Calculated properties

Within HSE06, Cs4I3Br (space group Pmm2) is found to have a net magnetic moment of 0.0 μB/atom. Within r2SCAN, AlSeI (space group Pmn21) is found to have a net magnetic moment of 0.0 μB/atom. Within r2SCAN, LaGe (space group Cmcm) is found to have a net magnetic moment of 0.0 μB/atom. Cs2Ag3ZrF12 (space group R-3m) was studied in r2SCAN, where its net magnetic moment equals 0.2 μB/atom. Mn2Pt4HgGa (space group Cmmm) was studied in PBE, where its net magnetic moment equals 0.0 μB/atom. Within r2SCAN, Be3P2 (space group P42/nmc) is found to have a net magnetic moment of 0.0 μB/atom. CaMnAsF (space group P4/nmm) was studied in r2SCAN, where its net magnetic moment equals 0.0 μB/atom. SmAu2Ge2 (space group P4/nmm) was studied in r2SCAN (remark: 4f moments left out), where its net magnetic moment equals 0.0 μB/atom. Ni6SiAs2 (space group P-62m) was studied in PBE, where its net magnetic moment equals 0.0 μB/atom. Within r2SCAN+rVV10, ZrSeS (space group P21/m) is found to have a net magnetic moment of 0.0 μB/atom. tetrarooseveltite (BiAsO4) was studied in r2SCANh, where its net magnetic moment equals 0.0 μB/atom. Within r2SCAN, NaBe13 (space group Fm-3c) is found to have a net magnetic moment of 0.0 μB/atom. Within PBE+U, Ac2MnPoO6 (space group Fm-3m) is found to have a net magnetic moment of 0.0 μB/atom. Na2MnCl4 (space group Fd-3m) was studied in PBE, where its net magnetic moment equals 0.0 μB/atom. RbFe4Nb3O12 (space group P1) was studied in r2SCAN+U, where its net magnetic moment equals 0.0 μB/atom. A15 Mo3Ga (space group Pm-3n) was studied in r2SCAN, where its net magnetic moment equals 0.0 μB/atom.